Crystal; System; Functional; Remark; Segregation energy from the same sort of site in bulk CuAl2 (negative if bound) at the most stable site [eV]
chlorine substituted on the Al sublattice at the symmetric (101)[010] tilt grain boundary in θ-CuAl2; with 1.08 solute atoms per square nanometre; r2SCAN; "not checked against measurements; a lower structure of the clean boundary exists"; -1.12